Computed values

| crystal | space group | functional | result |
|---|---|---|---|
| Bi4I | C2/m | r2SCAN+rVV10 | bulk modulus 30 GPa |
| La12SnGe4S28 | P1 | DFT-r2SCAN | splitting of the top two valence bands 0.01 eV |